Compound & Space group & System & Method & Density of states within about 0.4 eV of the Fermi energy [states/eV per atom] \\
\hline
In$_2$PSb & P$\bar{1}$ & $\mathrm{As_{P}}$ (6-fold site), on 1 of 9 sublattice sites & OFR2 & 0.318 \\